Computed values

Mn4SnO8 (C2/m), neutral O vacancy (site 2 of 3), 26-atom cell, from the pure elements / DFT-PBEsol (remark: not the ground state; doubtful: the cell, or its vacuum, may be too small for this result) / formation enthalpy: 4.03 eV
Ni3RhFe4 (Pmma), neutral rhodium-on-nickel antisite defect (site 3 of 3), 32-atom supercell, referenced to the pure elements / BEEF-vdW (remark: doubtful: it includes the strain energy of another functional's geometry) / formation enthalpy: 0.34 eV
ZnPd4Mn3 (I4/mmm), neutral manganese vacancy defect (next to 4 Mn and 8 Pd), 32-atom supercell, referenced to the pure elements / r²SCAN+rVV10 (remark: doubtful: it includes the strain energy of another functional's geometry) / formation enthalpy: 2.14 eV
ordered In0.5Ga0.5P (P3m1), neutral gallium-on-phosphorus antisite defect (next to 1 Ga and 3 In), 36-atom supercell, referenced to the pure elements / DFT-PBEsol (remark: doubtful) / formation enthalpy: 2.03 eV